Simulation summary

ferroelectric orthorhombic hafnia, F substituting for O (FO), O sublattice position coordinated by 3 Hf atoms, mean separation 2.10 Å, total spin magnetization 0 μB (charge state +1), 1 μB (charge state 0) by r2SCAN (remark: one charge is never the lowest (negative U); such energies were too low in their lab check) => E_abs for electron photoemission to the conduction band from q = 0 (vertical) 1.27 eV, vertical emission energy for recombination of a valence band hole with the defect in charge state 0 3.67 eV
baddeleyite (zirconium dioxide), Os substituting for Zr (OsZr), net spin moment: 1 μB for charge +3, 2 μB for charge +2 by HISS (remark: the host also self-traps holes; such values missed their lab check) => vertical optical ionization energy, hole to the valence band, initial charge state +3 1.83 eV
beta-gallium(III) oxide [C2/m], Mg substituting for Ga (MgGa), Ga site in a shell of 6 O, mean radius 2.00 Å, charge states +1 and 0 with net moments of 2 μB and 1 μB respectively, the 0 state being metastable by HSE06 (remark: the host also self-traps holes; such energies were too low in their lab check) => vertical optical ionization energy, hole to the valence band, initial charge state +1 1.55 eV
β-silicon nitride [P63/m], O substituting for N (ON), N sublattice position coordinated by 3 Si atoms, mean separation 1.73 Å, total spin magnetization 0 μB (charge state +1), 1 μB (charge state 0) by r2SCAN (remark: one charge is never the lowest (negative U); such energies were too low in their lab check) => E_abs for electron photoemission to the conduction band from q = 0 (vertical) 4.21 eV, vertical emission energy for recombination of a valence band hole with the defect in charge state 0 0.78 eV
quartz (silica) [P3221], N in an interstitial position (N_i), total spin moment of 1 μB in the -2 charge state and 0 μB in the -3 charge state, with a metastable structure in the -3 charge state by DD-r²SCAN (remark: one charge is never the lowest (negative U); an unsure charge correction; such values missed their lab check) => E_abs for electron photoemission to the conduction band from q = -3 (vertical) 4.18 eV, vertical emission energy for recombination of a valence band hole with the defect in charge state -3 6.40 eV
monoclinic InGaZnO4 (IGZO) [P2/m], Li substituting for Zn paired with the O vacancy (LiZn–VO), cation-ordered structure, O site coordinated by 3 In + 1 Zn, average distance 2.12 Å, total magnetic moment 0 μB for q = +1 and 1 μB for q = 0, metastable configuration for q = +1 by r2SCAN (remark: one charge is never the lowest (negative U); one charge would lose its carrier to a band; such energies were too low in their lab check) => E_abs for electron photoemission to the conduction band from q = 0 (vertical) 0.86 eV, vertical emission energy for recombination of a valence band hole with the defect in charge state 0 0.93 eV